Computed values

At the r2SCAN-D4/SMD//B3LYP-D4 level, the aqueous cleavage of the Si-O bond of Si(OH)3-OSi(OH)F2 (a cluster model of SiO2) by acid hydrolysis with H3O⁺ (3 further explicit waters, etchant at 1 mol/L, associative path) (remark: this method missed its lab check; probably too high, as the hydronium must stay beside the bond) shows a maximum Gibbs energy rise from the reactants or any minimum to a later transition state at 25 °C of 82.1 kJ/mol and a decadic logarithm of the Eyring–Polanyi rate per bond in s⁻¹ at 25 °C with etchant at 1 mol dm⁻³ of -1.6.

At the ωB97M-V/C-PCM//B3LYP-D4 level, the aqueous cleavage of the Ge-O bond of GeH2(GeH3)-OH (a cluster model of germanium) by HF with H3O⁺ (3 extra explicit H2O, [preassociated etchant] = 1 M, associative mechanism) (remark: this method missed its lab check; rough, as its top isn't a saddle) shows a maximum Gibbs energy rise from the reactants or any minimum to a later transition state at 25 °C of 28.0 kJ/mol and a log10 of the reaction rate per bond in 1/s from the Eyring equation at 25 °C with the preassociated etchant complex at 1 M of 7.9.

According to PBE0-D3(BJ)/SMD//B3LYP-D4, the aqueous cleavage of the Ti-N bond of Ti(OH)3-NH2 (a cluster model of the oxidised surface of a nitride of Ti) by H2O2 (keeping its O-O bond) (3 further explicit waters, etchant at 1 mol/L, a path on which the metal first binds the new group) (remark: this method missed its lab check; the metal has fewer neighbors than in many solids, so may react far more easily than its film; the metal may hold too few waters; ωB97M-V's barriers on metals are below measured ones) has a maximum Gibbs energy rise from the reactants or any minimum to a later transition state at 25 °C of 48.2 kJ/mol and a decadic logarithm of the Eyring–Polanyi rate per bond in s⁻¹ at 25 °C with etchant at 1 mol dm⁻³ of 4.3.

At the r2SCAN-D4/SMD//B3LYP-D4 level, the aqueous Si(OSiH3)2(NH2)-OSiH3 + HF + H3O⁺ reaction (Si–O cleavage, silicon oxynitride cluster model) (3 extra explicit H2O, [preassociated etchant] = 1 M, associative mechanism) (remark: this method missed its lab check; probably overstates the barrier, as another protonated group would leave first) shows a maximum Gibbs energy rise from the reactants or any minimum to a later transition state at 25 °C of 41.1 kJ/mol and a log10 of the reaction rate per bond in 1/s from the Eyring equation at 25 °C with the preassociated etchant complex at 1 M of 5.6.

According to ωB97M-V/SMD//B3LYP-D4, the aqueous cleavage of the Si-N bond of Si(NH2)3-N(SiH3)2 (a cluster model of silicon nitride) by water (helped by HF) (3 further explicit waters, etchant at 1 mol/L, associative path) (remark: this method missed its lab check; probably overstates the barrier, as another protonated group would leave first; ωB97M-V's Si-N barriers are far below those from measured etch rates) has a maximum Gibbs energy rise from the reactants or any minimum to a later transition state at 25 °C of 91.7 kJ/mol and a decadic logarithm of the Eyring–Polanyi rate per bond in s⁻¹ at 25 °C with etchant at 1 mol dm⁻³ of -3.3.

According to LC-ωPBE-D3(BJ)/SMD//B3LYP-D4, the Si–O bond-breaking reaction of the SiO2 model cluster SiF3-OSi(OH)3 with HF and H3PO4 in water (3 extra explicit H2O, [preassociated etchant] = 1 M, associative mechanism) (remark: this method missed its lab check) has a maximum Gibbs energy rise from the reactants or any minimum to a later transition state at 25 °C of 35.5 kJ/mol and a log10 of the reaction rate per bond in 1/s from the Eyring equation at 25 °C with the preassociated etchant complex at 1 M of 6.6.

At the PBE0-D3(BJ)/SMD//B3LYP-D4 level, the H3PO4-aided reaction of Si(NH2)2(OH)-NHSiH3 (SiN cluster model) with liquid water to break the Si-N bond (3 added explicit waters, c(etchant) = 1 mol/L, along the associative path) (remark: this method missed its lab check; probably overstates the barrier, as another protonated group would leave first; ωB97M-V's Si-N barriers are far below those from measured etch rates) shows a maximum Gibbs energy rise from the reactants or any minimum to a later transition state at 25 °C of 45.9 kJ/mol and a decadic logarithm of the Eyring–Polanyi rate per bond in s⁻¹ at 25 °C with etchant at 1 mol dm⁻³ of 4.7.

At the ωB97M-V/C-PCM//B3LYP-D4 level, Si-O bond breaking by F⁻(aq) in SiO2 modeled as a Si(OH)3-OSiF3 cluster (3 added explicit waters, c(etchant) = 1 mol/L, along the associative path) (remark: this method missed its lab check) shows a maximum Gibbs energy rise from the reactants or any minimum to a later transition state at 25 °C of 25.6 kJ/mol and a decadic logarithm of the Eyring–Polanyi rate per bond in s⁻¹ at 25 °C with etchant at 1 mol dm⁻³ of 8.3.

According to ωB97M-V/SMD//B3LYP-D4, Cl2-induced Ge–Ge bond oxidation in a Ge(GeH3)(OH)2-GeH3 cluster modeling elemental Ge under aqueous conditions (concerted oxidation with 3 additional explicit waters, etchant concentration 1 mol L⁻¹) (remark: this method missed its lab check; ωB97M-V's barriers for Ge and SiGe are far above those from measured etch rates) has a maximum Gibbs energy rise from the reactants or any minimum to a later transition state at 25 °C of 86.0 kJ/mol, a decadic logarithm of the Eyring–Polanyi rate per bond in s⁻¹ at 25 °C with etchant at 1 mol dm⁻³ of -2.3 and a log_10 of the per-bond second-order Eyring rate constant (M⁻¹ s⁻¹) at 25 °C in the dilute limit of -2.3.

At the LC-ωPBE-D3(BJ)/SMD//B3LYP-D4 level, the Ge–Si bond-breaking reaction of the SiGe model cluster Ge(SiH3)(OH)2-SiH3 with HF and HCl in water (3 extra explicit H2O, [preassociated etchant] = 1 M, associative mechanism) (remark: this method missed its lab check; ωB97M-V's barriers for Ge and SiGe are far above those from measured etch rates) shows a maximum Gibbs energy rise from the reactants or any minimum to a later transition state at 25 °C of 161.4 kJ/mol and a log10 of the reaction rate per bond in 1/s from the Eyring equation at 25 °C with the preassociated etchant complex at 1 M of -15.5.

According to LC-ωPBE-D3(BJ)/SMD//B3LYP-D4, aqueous-phase scission of the silicon–oxygen bond in Si(OSiH3)F2-OSiH3 (a molecular model for SiO2) by the H2PO4⁻ ion (second alternative to the lowest reaction path found, via an associative mechanism, 3 extra explicit waters, c(etchant) = 1 mol/L) (remark: this method missed its lab check) has a maximum Gibbs energy rise from the reactants or any minimum to a later transition state at 25 °C of 44.9 kJ/mol.

According to PBE0-D3(BJ)/SMD//B3LYP-D4, the aqueous cleavage of the Sn-O bond of Sn(OH)3-OSn(OH)3 (a cluster model of SnO2) by OH⁻ (1 further explicit water, etchant at 1 mol/L, hydrolysis) (remark: this method missed its lab check; the metal has fewer neighbors than in many solids, so may react far more easily than its film; the metal may hold too few waters; with so few waters the separated reactants lie too high, so the etchant seems too reactive; ωB97M-V's barriers on metals are below measured ones; forms with a further bridge, which can be much lower, were left out) has a maximum Gibbs energy rise from the reactants or any minimum to a later transition state at 25 °C of 39.0 kJ/mol and a decadic logarithm of the Eyring–Polanyi rate per bond in s⁻¹ at 25 °C with etchant at 1 mol dm⁻³ of 6.0.

At the ωB97M-V/C-PCM//B3LYP-D4 level, the NH3-aided aqueous reaction of water with the SiO2 model cluster Si(OSiH3)(OH)2-OSiH3 that breaks the Si–O bond (3 added explicit waters, c(etchant) = 1 mol/L, along the associative path) (remark: this method missed its lab check) shows a maximum Gibbs energy rise from the reactants or any minimum to a later transition state at 25 °C of 70.3 kJ/mol and a decadic logarithm of the Eyring–Polanyi rate per bond in s⁻¹ at 25 °C with etchant at 1 mol dm⁻³ of 0.5.

According to r2SCAN-D4/SMD//B3LYP-D4, the aqueous oxidation of the Si-C bond of Si(OH)3-CH2SiH3 (a cluster model of SiC or SiCO) by peracetic acid (microsolvated by 3 additional H2O, etchant at 1 M, multistep oxidative route, not the lowest identified) (remark: this method missed its lab check) has a maximum Gibbs energy rise from the reactants or any minimum to a later transition state at 25 °C of 94.8 kJ/mol.

According to r2SCAN-D4/SMD//B3LYP-D4, the aqueous cleavage of the Sn-O bond of Sn(OH)3-OGa(OH)2(H2O) (a cluster model of an oxide of In, Ga, Zn or Sn, such as IGZO or ITO) by acid hydrolysis with H3O⁺ (3 extra explicit H2O, [etchant] = 1 M, hydrolysis pathway) (remark: this method missed its lab check; the metal has fewer neighbors than in many solids, so may react far more easily than its film; the metal may hold too few waters; ωB97M-V's barriers on metals are below measured ones; forms with a further bridge, which can be much lower, were left out) has a maximum Gibbs energy rise from the reactants or any minimum to a later transition state at 25 °C of 40.7 kJ/mol and a decadic logarithm of the Eyring–Polanyi rate per bond in s⁻¹ at 25 °C with etchant at 1 mol dm⁻³ of 5.7.

At the LC-ωPBE-D3(BJ)/SMD//B3LYP-D4 level, H3O⁺-assisted cleavage of the Si–N bond by HF in water for the Si(NH2)3-NHCH3 cluster model of SiCN (3 extra explicit H2O, [preassociated etchant] = 1 M, associative mechanism) (remark: this method missed its lab check; probably overstates the barrier, as another protonated group would leave first; ωB97M-V's Si-N barriers are far below those from measured etch rates) shows a maximum Gibbs energy rise from the reactants or any minimum to a later transition state at 25 °C of 44.1 kJ/mol and a log10 of the reaction rate per bond in 1/s from the Eyring equation at 25 °C with the preassociated etchant complex at 1 M of 5.1.

According to ωB97M-V/SMD//B3LYP-D4, aqueous-phase scission of the germanium–silicon bond in GeH(OH)2-SiH3 (a molecular model for SiGe) by the OH⁻ ion (3 added explicit waters, c(etchant) = 1 mol/L, along the associative path) (remark: this method missed its lab check; ωB97M-V's barriers for Ge and SiGe are far above those from measured etch rates) has a maximum Gibbs energy rise from the reactants or any minimum to a later transition state at 25 °C of 79.2 kJ/mol, a decadic logarithm of the Eyring–Polanyi rate per bond in s⁻¹ at 25 °C with etchant at 1 mol dm⁻³ of -1.1 and a log_10 of the per-bond second-order Eyring rate constant (M⁻¹ s⁻¹) at 25 °C in the dilute limit of -1.1.

According to ωB97M-V/SMD//B3LYP-D4, the aqueous cleavage of the Si-O bond of SiH2(OH)-OSiH3 (a cluster model of hydrogen silsesquioxane) by water (helped by H3PO4) (3 additional explicit H₂O, etchant at 1 mol L⁻¹, alternative pathway (direct, no adduct) rather than the lowest found) (remark: this method missed its lab check) has a maximum Gibbs energy rise from the reactants or any minimum to a later transition state at 25 °C of 81.4 kJ/mol.

At the ωB97M-V/SMD//B3LYP-D4 level, the aqueous oxidation of the Si-As bond of SiH2(OH)-AsH2 (a cluster model of arsenic-doped silicon) by peracetic acid (3 additional explicit water molecules, 1 M etchant, stepwise oxidation) (remark: this method missed its lab check; B3LYP-D4 and ωB97M-V disagree, so the saddle may be misplaced) shows a maximum Gibbs energy rise from the reactants or any minimum to a later transition state at 25 °C of 93.5 kJ/mol, a decadic logarithm of the Eyring–Polanyi rate per bond in s⁻¹ at 25 °C with etchant at 1 mol dm⁻³ of -3.6 and a log_10 of the per-bond second-order Eyring rate constant (M⁻¹ s⁻¹) at 25 °C in the dilute limit of -3.6.

At the ωB97M-V/SMD//B3LYP-D4 level, the aqueous cleavage of the P-O bond of [PH(O)2-OCH2CH3]⁻ by acid hydrolysis with H3O⁺ (3 extra explicit H2O, [etchant] = 1 M, direct route, no adduct) (remark: this method missed its lab check) shows a maximum Gibbs energy rise from the reactants or any minimum to a later transition state at 25 °C of 103.2 kJ/mol, a decadic logarithm of the Eyring–Polanyi rate per bond in s⁻¹ at 25 °C with etchant at 1 mol dm⁻³ of -5.3 and a log_10 of the per-bond second-order Eyring rate constant (M⁻¹ s⁻¹) at 25 °C in the dilute limit of -5.3.

According to PBE0-D3(BJ)/SMD//B3LYP-D4, the aqueous oxidation of the Ge-H bond of GeH3-H by peracetic acid (3 further explicit waters, etchant at 1 mol/L, one-step oxidation) (remark: this method missed its lab check; B3LYP-D4 and ωB97M-V disagree, so the saddle may be misplaced; ωB97M-V's barriers for Ge and SiGe are far above those from measured etch rates) has a maximum Gibbs energy rise from the reactants or any minimum to a later transition state at 25 °C of 105.0 kJ/mol and a decadic logarithm of the Eyring–Polanyi rate per bond in s⁻¹ at 25 °C with etchant at 1 mol dm⁻³ of -5.6.

According to ωB97M-V/C-PCM//B3LYP-D4, the aqueous cleavage of the Si-O bond of Si(OH)3-OSi(OH)3 (a cluster model of SiO2) by water (2 further explicit waters, in pure water, associative path) (remark: this method missed its lab check) has a maximum Gibbs energy rise from the reactants or any minimum to a later transition state at 25 °C of 94.2 kJ/mol and a log10(k_Eyring/s⁻¹) per bond at 25 °C in pure water of -3.7.

At the ωB97M-V/SMD//B3LYP-D4 level, Si–H bond cleavage by aqueous HCl in Si(OSiH3)3-H (a cluster model of the native oxide on Si) (adduct-free direct pathway, 1 M etchant as a preformed complex, 3 added explicit waters) (remark: this method missed its lab check) shows a maximum Gibbs energy rise from the reactants or any minimum to a later transition state at 25 °C of 132.7 kJ/mol and a log10 of the reaction rate per bond in 1/s from the Eyring equation at 25 °C with the preassociated etchant complex at 1 M of -10.5.

According to r2SCAN-D4/SMD//B3LYP-D4, H2O2-mediated oxidation of the SiGe model compound Si(GeH3)(SiH3)2–H at the Si–H bond in water (concerted oxidation with 3 additional explicit waters, etchant concentration 1 mol L⁻¹) (remark: this method missed its lab check; B3LYP-D4 and ωB97M-V disagree, so the saddle may be misplaced) has a maximum Gibbs energy rise from the reactants or any minimum to a later transition state at 25 °C of 100.0 kJ/mol and a decadic logarithm of the Eyring–Polanyi rate per bond in s⁻¹ at 25 °C with etchant at 1 mol dm⁻³ of -4.7.

At the r2SCAN-D4/SMD//B3LYP-D4 level, the aqueous cleavage of the Si-O bond of Si(OH)-O at a corner of the cage Si4O6, whose other corners bear H (a cluster model of SiO2) by F⁻ (3 added explicit waters, c(etchant) = 1 mol/L, along the associative path) (remark: this method missed its lab check) shows a maximum Gibbs energy rise from the reactants or any minimum to a later transition state at 25 °C of 27.8 kJ/mol and a decadic logarithm of the Eyring–Polanyi rate per bond in s⁻¹ at 25 °C with etchant at 1 mol dm⁻³ of 7.9.

According to ωB97M-V/C-PCM//B3LYP-D4, the aqueous cleavage of the Si-O bond of Si(OH)2F-OSiH3 (a cluster model of SiO2) by HF with acetic acid (3 further explicit waters, etchant at 1 mol/L, its parts already together, associative path) (remark: this method missed its lab check) has a maximum Gibbs energy rise from the reactants or any minimum to a later transition state at 25 °C of 51.5 kJ/mol and a log10 of the reaction rate per bond in 1/s from the Eyring equation at 25 °C with the preassociated etchant complex at 1 M of 3.8.

According to PBE0-D3(BJ)/SMD//B3LYP-D4, the aqueous cleavage of the Ge-O bond of Ge(GeH3)3-OH (a cluster model of germanium) by H2O2 (keeping its O-O bond) (3 further explicit waters, etchant at 1 mol/L, associative path) (remark: this method missed its lab check) has a maximum Gibbs energy rise from the reactants or any minimum to a later transition state at 25 °C of 101.4 kJ/mol and a decadic logarithm of the Eyring–Polanyi rate per bond in s⁻¹ at 25 °C with etchant at 1 mol dm⁻³ of -5.0.

According to DLPNO-CCSD(T)/CBS//B3LYP-D4 plus ωB97M-V/SMD solvation, the aqueous cleavage of the Si-N bond of SiCl(OH)2-NHSiH3 (a cluster model of nitride with leftover Cl) by OH⁻ (3 added explicit waters, c(etchant) = 1 mol/L, along the associative path) (remark: this method missed its lab check; a lower path may exist; ωB97M-V's Si-N barriers are far below those from measured etch rates) has a maximum Gibbs energy rise from the reactants or any minimum to a later transition state at 25 °C of 78.0 kJ/mol and a decadic logarithm of the Eyring–Polanyi rate per bond in s⁻¹ at 25 °C with etchant at 1 mol dm⁻³ of -0.9.

At the PBE0-D3(BJ)/SMD//B3LYP-D4 level, the aqueous cleavage of the Si-N bond of Si(NH2)2(OH)-NH2 (a cluster model of silicon nitride) by acid hydrolysis with H3O⁺ (3 further explicit waters, etchant at 1 mol/L, an alternative to the lowest path found, associative path) (remark: this method missed its lab check; a structure keeps a stray imaginary mode; ωB97M-V's Si-N barriers are far below those from measured etch rates) shows a maximum Gibbs energy rise from the reactants or any minimum to a later transition state at 25 °C of 33.8 kJ/mol.

At the ωB97M-V/C-PCM//B3LYP-D4 level, Si(CH3)(NH2)2–NHSiH3 + H3O⁺(aq) (Si–N acid hydrolysis, SiCN cluster model) (3 added explicit waters, c(etchant) = 1 mol/L, along the associative path) (remark: this method missed its lab check; probably overstates the barrier, as another protonated group would leave first; ωB97M-V's Si-N barriers are far below those from measured etch rates) shows a maximum Gibbs energy rise from the reactants or any on- or off-path minimum to a later transition state at 25 °C of 73.2 kJ/mol and a decadic logarithm of the Eyring–Polanyi rate per bond in s⁻¹ at 25 °C with etchant at 1 mol dm⁻³ of 0.0.

At the PBE0-D3(BJ)/SMD//B3LYP-D4 level, the HCl-assisted H2O2 oxidation of the Si-Si bond of the Si model cluster Si(SiH3)2(OH)-SiH3 in aqueous solution (3 additional explicit water molecules, 1 M preassociated etchant, stepwise oxidation) (remark: this method missed its lab check) shows a maximum Gibbs energy rise from the reactants or any minimum to a later transition state at 25 °C of 102.9 kJ/mol and a log10 of the reaction rate per bond in 1/s from the Eyring equation at 25 °C with the preassociated etchant complex at 1 M of -5.2.

According to DLPNO-CCSD(T)/CBS//B3LYP-D4 plus ωB97M-V/SMD solvation, Si-O bond breaking by F⁻(aq) in SiO2 modeled as a Si(OSiH3)2F-OSiH3 cluster (explicit solvation by 3 further H2O, 1 mol dm⁻³ etchant, associative mechanism as an alternative to the lowest route found) (remark: this method missed its lab check) has a maximum Gibbs energy rise from the reactants or any minimum to a later transition state at 25 °C of 102.1 kJ/mol.